Computed values

1. adsorbed CCCHCHCCHO on Mo(111): rev-vdW-DF2 net Bader charge on the adsorbate -2.97 e, work function change on adsorption (one adsorbate per 1.2 nm²) -0.12 eV, highest harmonic wavenumber of the adsorbate 3053 cm-1
2. 4H-SiC(0001):H (one H on every first-layer Si), surface Si atom (bonded to 3 C, and to Si of the adsorbate; 0.1 Å above the adsorbate-free surface's top heavy atom) beside the adsorbed product of the step Si-H* + SiMe3(NMe2) → Si-SiMe3* + HNMe2, coverage 1.02 per nm²: r²SCAN on r²SCAN+rVV10 geometries (remark: the product may have lower forms) Bader charge of Si (ground state) 1.91 e, Bader charge of Si (with the core hole, counting its charge) 0.84 e
3. pristine W(110), trimethylaluminium adsorbed on a full inhibitor layer of (dimethylamino)trimethylsilane (bound by SiMe3(NMe2) → SiC5H14N* + ½ H2; 2.0 per nm²), less one molecule per cell,, 1.48 nm² cell, gas at 10 Pa: transition-state theory on rev-vdW-DF2//r²SCAN+rVV10 (remark: not checked against measurements; with estimated vibrations) log10 of the equilibrium fractional coverage by the intact molecule, ignoring reactions (250 °C) 0.0
4. gas-phase reaction [InMe2Br]2 → 2 InMe2Br: CCSD(T)//PBE0-D3(BJ) dissociation enthalpy at 298 K 127.8 kJ/mol
5. Si (space group Fd-3m, no. 227), lead replacing silicon at the Frank partial dislocation bordering an inserted extra plane, Burgers vector 1/3⟨111⟩, line along ⟨110⟩, fault plane (111), core structure: 5/7 ring, with every atom fourfold, one defect per 15.4 Å of line: HSE06 on r²SCAN geometries (remark: not checked against measurements) most stable charge state (at the core, Fermi level at mid-gap) 0.00 e, most stable charge state (in the bulk, Fermi level at mid-gap) 0.00 e
6. atomic phosphorus on the Ru/Si-terminated (110) face of CsCl-structured RuSi, 0.97 nm² cell: optB88-vdW//rev-vdW-DF2 (remark: not checked against measurements) mean formation energy per adsorbate (16.5 per nm², against PH3(g) and H2(g)) -0.36 eV
7. Si-O bond hydrolysis (Hf silicate cluster: Si(OH)3-OHf(OH)3, acid: H3O⁺, solvent: water), 3 further explicit waters, etchant at 1 mol/L, associative path: ωB97M-V/C-PCM//B3LYP-D4 (remark: this method missed its lab check; includes the metal's uptake of water; the metal may hold too few waters; forms with a further bridge, which can be much lower, were left out) Gibbs energy of the reactant complex relative to the separated reactants (25 °C) -82.1 kJ/mol, Gibbs energy of the first transition state relative to the separated reactants (Si-O forms, 25 °C) -6.7 kJ/mol, Gibbs energy of the first intermediate relative to the separated reactants (adduct, 25 °C) -17.0 kJ/mol, Gibbs energy of the second transition state relative to the separated reactants (H transfer, 25 °C) -13.8 kJ/mol, Gibbs energy of the second intermediate relative to the separated reactants (adduct, 25 °C) -28.6 kJ/mol, Gibbs energy of the third transition state relative to the separated reactants (Si-O breaks, 25 °C) -14.0 kJ/mol
8. pristine Ru(0001), reaction Si(nBu)(OH)3 → C4H11O3Si* + H* (by O-H scission; Si(nBu)(OH)3 = butyltrihydroxysilane), 1.01 nm² cell: r²SCAN+rVV10 (remark: not checked against measurements) reaction energy (from the separated reactants to the adsorbed products, with the surface annealed) -2.53 eV
9. wurtzite ZnO (space group P6_3mc, no. 186), N replacing O, charge 0, spin 1/2, about Cs symmetry: hybrid DFT (HSE06) (remark: its structure isn't quite that of the measured centre) net spin on all the N atoms 0.69 electrons, net spin on all the O atoms 0.17 electrons, net spin on all the Zn atoms 0.13 electrons
10. gaseous InH2(NMe2)⁻, doublet, anion of: (dimethylamido)dihydridoindium: ωB97X-D3(BJ) In-H distance (center to ligand) 1.786 Å, In-N distance 2.134 Å, H-In-H angle 115 degrees, H-In-N angle 105 degrees
11. A-La2O3, migration of the Sn interstitial, path: the lowest for long-range travel within one plane, charge +4: DFT (r2SCAN) (remark: not checked against measurements) migration barrier 1.54 eV
12. solid Ir(C13H19)(cod) (C13H19 has SMILES C=C(C)[CH-]C1=CCC2CC1C2(C)C), molecular crystal, space group P21, 4 formula units per primitive cell: rev-vdW-DF2 (remark: this method missed its lab check on differences between like compounds; this functional's sublimation energies depend on the pseudopotentials) static sublimation energy (no vibrations) 125.7 kJ/mol, sublimation enthalpy at 298 K (estimated as the static energy minus 2RT) 120.7 kJ/mol, energy to separate the crystal into unrelaxed molecules 128.3 kJ/mol, energy change of a free molecule on relaxing from its shape in the crystal -2.6 kJ/mol
13. Ce-alloyed polar Pca2₁ ZrO2 with Ce on 18.8% of cation sites, stress-free, one quasi-random Zr26Ce6O64 cell, uniform polarization reversal with the polar and spacer layers swapping roles: HSE06 on r²SCAN+rVV10 geometries (remark: not checked against measurements) switching barrier 14.2 meV per formula unit
14. organosilicate glass (SiCOH) with one methyl group to each Si (modelled as Si22C22O33H66), one Xe atom, at one cell's lowest site, centred 1.97 Å from the nearest atom of the undisturbed glass, closest contact Xe to H 3.03 Å: rev-vdW-DF2 on r²SCAN+rVV10 geometries (remark: not checked against measurements; the glass is a bond-switching model) solution energy (from the free gas, negative if bound) -0.17 eV
15. MoOF4···Si(OH)(NH2)3 precursor complex for gas-phase conversion to MoO(OSi(NH2)3)F3 and HF, singlet; second reactant: a molecular model of a silanol on nitride; surface modeled: silicon nitride: ωB97X-D3(BJ) Mo-F distance (bond that the reaction breaks) 1.87 Å, Mo-F Mayer bond order (bond that the reaction breaks) 0.82, H-O distance (bond that the reaction breaks) 0.96 Å, H-O Mayer bond order (bond that the reaction breaks) 0.92, Mo-O distance (bond that the reaction forms) 3.95 Å, Mo-O Mayer bond order (bond that the reaction forms) 0.00
16. Ag substituting for Co at the Σ11 (113)[1-10] symmetric tilt grain boundary in fluorite CoSi2, 1.07 solute atoms per nm²: RPBE (remark: not checked against measurements) segregation energy from the same sort of site in bulk CoSi2 (negative if bound) (most stable site) -0.79 eV
17. AlN(10-10) with NH2 and H coadsorbed one per site on all first-layer Al and N atoms respectively, band of the N-H stretch of weakly hydrogen-bonded NH bonded to three Al (one mode per cell) at the reacting site after the step N-H* + SiMe3(NMe2) → N-SiMe3* + HNMe2, 0.9 nm² cell: DFT-PBEsol (remark: not checked against measurements; the product may have lower forms) infrared intensity (per cell, field normal to the surface) 16 km/mol
18. melt-quenched amorphous InGaZnO4 (quench rate 270 K/ps), O atom (neighbours Ga at 1.87 Å (which has 4 O), Zn at 1.99 Å (4 O), Zn at 2.07 Å (4 O), Zn at 2.15 Å (6 O)), defect-free, quenched sample 4, 1 eV broadening, energy scale calibrated to ZnO's measured peak: LAK with a full core hole on r²SCAN geometries (remark: such values missed their lab check; a learned potential made the glass) onset of the O K-edge absorption (where the cross-section reaches 0.25 Mb) 532.28 eV, centroid of the O K-edge absorption (over 528 to 548 eV) 538.35 eV, peak energy of the O K-edge absorption (1st of 2 peaks) 535.4 eV, peak energy of the O K-edge absorption (2nd of 2 peaks) 537.2 eV
19. gaseous ZnF(OH)⁺, doublet, cation of: fluoro(hydroxo)zinc: ωB97X-D3(BJ) zero-point energy 0.346 eV
20. SiH3I* ⟶ SiH3* + I* at the Si-terminated (011) facet of PtSi (lattice constants b < a < c): harmonic transition-state theory on RPBE//rev-vdW-DF2 log10 of the backward rate constant in s⁻¹ (300 °C, per site at unit coverages) -2.6, log10 of the reaction probability per collision from the gas (300 °C) -7.5
21. HfO2 on SiO2/Si(001), added O atom (bonded to 1 H at 0.96 Å and 1 Si at 1.64 Å with an angle of 121°; 0.3 Å into the amorphous SiO2 from the Si/SiO2 interface at the channel's upper face) at a Si dangling bond (backed by two Si and one O) with added OH (charge 0; 0.2 Å into the amorphous SiO2 from the Si/SiO2 interface at the channel's upper face) in a stack: PBEsol ΔSCF on HSE06 geometries (remark: atoms' shifts narrowly missed their lab check; one small model of the interface) core-level O 1s binding-energy shift (relative to the mean line inside the amorphous SiO2 on the channel's upper face without the defect) -0.62 eV, initial-state part of the O 1s shift (relative to the mean line inside the amorphous SiO2 on the channel's upper face without the defect) -0.21 eV, final-state (screening) part of the O 1s shift (relative to the mean line inside the amorphous SiO2 on the channel's upper face without the defect) -0.41 eV
22. Pd2Si (space group P-62m), free-standing 0.56 nm thick (10-10) film, 7 atomic layers, both faces Pd-terminated and cut 0.34 Å above the next Si layer: DFT (r2SCAN) density of states at the Fermi level 0.270 states/(eV atom)
23. fcc Cu Σ9 (221)[1-10] symmetrical tilt grain boundary with S impurity, substituting for Cu 2.2 Å from the boundary plane, one solute atom per 0.77 nm²: DFT (r2SCAN) (remark: this method missed its lab check) segregation energy from a substitutional site in bulk Cu (negative if bound) -0.38 eV
24. gallium zinc oxide (amorphous, 5 Ga per 1 Zn), Zn atom (neighbours O at 1.94, 2.01, 2.06, 2.10 and 2.22 Å; nearest metal Zn at 2.79 Å; 2.58 Å from the defect) at interstitial H (charge +1; as a hydroxyl; nearest metals Ga at 2.5 Å, Zn at 2.6 Å, Ga at 2.8 Å, Ga at 3.4 Å and Zn at 3.5 Å): HSE06 on r²SCAN geometries (remark: such values missed their lab check; a learned potential made the glass; includes a lasting rearrangement of the glass) quadrupole coupling C_Q of ⁶⁷Zn 13.8 MHz, field-gradient asymmetry η 0.66
25. amorphous In-Ga-Zn oxide (In:Ga:Zn = 2:3:1), O atom (bonded to 2 Ga and 1 Zn; 2.74 Å from the defect) at an O vacancy (charge 0; the missing O was bonded to 1 In and 2 Ga; nearest metals In at 1.4 Å, Ga at 2.0 Å, Ga at 2.5 Å, Zn at 3.5 Å and Ga at 3.5 Å): DFT (r2SCAN) (remark: such values missed their lab check; a learned potential made the glass) quadrupole coupling C_Q of ¹⁷O 4.54 MHz, field-gradient asymmetry η 0.67
26. zinc-blende InP (space group F-43m), B on In's site, neutral, 1e20 defects/cm³: r²SCAN + T-matrix and Boltzmann transport (remark: this method missed its lab check) mean phonon-defect scattering rate from the mass change alone (0.5 THz) 0.040 ns⁻¹, mean phonon-defect scattering rate from the mass change alone (1 THz) 0.69 ns⁻¹, mean phonon-defect scattering rate from the mass change alone (1.5 THz) 4.2 ns⁻¹, mean phonon-defect scattering rate from the mass change alone (2 THz) 17 ns⁻¹, mean phonon-defect scattering rate from the mass change alone (3 THz) 95 ns⁻¹
27. lone vanadium atom on a free-standing one-layer 1H-WS2 membrane with one missing S atom in the top face, where it lands from above, in a periodic sheet of 80 atoms: HSE06+rVV10 on r²SCAN+rVV10 geometries highest filled level relative to the vacuum (on the atom's side) -5.44 eV, lowest empty level relative to the vacuum (on the atom's side) -3.67 eV
28. gas-phase reaction CuCl(PEt3) → CuCl + PEt3: a collision-limit estimate on PBE0-D3(BJ) (remark: not checked against measurements) log10 of an upper bound on the high-pressure rate constant in s⁻¹ (200 °C) -7.7, log10 of an upper bound on the high-pressure rate constant in s⁻¹ (300 °C) -3.2, log10 of an upper bound on the high-pressure rate constant in s⁻¹ (400 °C) 0.0
29. α-Al2O3, C interstitial defect, charge +4, no free-carrier scattering, 1e20 defects/cm³, averaged over directions: PBEsol (partly with r²SCAN force constants) + T-matrix and Boltzmann transport (remark: the same calculation in r2SCAN missed its lab check on dopants that give free carriers; the defect's scattering is probably a little low) reduction of the lattice thermal conductivity at 300 K 25 %, added thermal resistivity at 300 K 9.1 m K/kW
30. gaseous Al(MeCp)I2: PBE0-D3(BJ) shortest Al-C distance (centre to ligand) 2.202 Å, longest Al-C distance (centre to ligand) 2.251 Å, Al-I distance (centre to ligand) 2.521 Å, intrinsic atomic orbital charge on the central Al 0.77 e, Bader charge on the central Al 2.27 e
31. free-standing (110) slab of tetragonal (P42/nmc) Hf0.5Zr0.5O2 with 6 cation layers, indexed on a 3.6 × 3.6 × 5.2 Å cell, Hf and Zr in alternate planes, with 2 HCl taken up on each face per 26 Å² cell: r²SCAN on r²SCAN+rVV10 geometries (remark: not checked against measurements) energy of the crystal that it was cut from relative to the bulk monoclinic (P21/c) phase 114.1 meV per cation
32. clean (101) facet of anatase-phase TiO2, ordered monolayer of the alcohol C4H10O (R-OH → RO* + H*, R = butyl, H* on a surface anion), 2.58 molecules per nm², 1 per cell: rev-vdW-DF2 (remark: not checked against measurements; protons moved, so the layer isn't quite the equation's product) reaction energy per molecule (from the uncoated surface and the gas, negative if favourable) -1.23 eV, reaction energy per area (from the uncoated surface and the gas, negative if favourable) -3.2 eV/nm²